Crystal  Symmetry  System  Method  Remark  Activation energy for net-transport (non-tracer) diffusion of W in the basal plane at 300 °C [eV]  log10 of the mass-transport (not tracer) diffusion coefficient of W in cm²/s at 100 °C in the basal plane  log10 of the mass-transport (not tracer) diffusion coefficient of W in cm²/s at 300 °C in the basal plane  log10 of the mass-transport (not tracer) diffusion coefficient of W in cm²/s at 400 °C in the basal plane
pentatungsten trisilicide (W5Si3)  I4/mcm, No. 140  at stoichiometry  PBEsol + transition-state theory with r²SCAN vibrations  the same calculation in r2SCAN missed its lab check on diffusion in compounds; leaves out a mechanism that could be faster; a lower path may exist  5.11  -69.1  -45.0  -38.4
Al5W  P6_322, No. 182  W-rich by 0.2 at.%  PBEsol + transition-state theory with r²SCAN vibrations  the same calculation in r2SCAN missed its lab check on diffusion in compounds; a lower path may exist  2.82  -41.6  -28.3  -24.7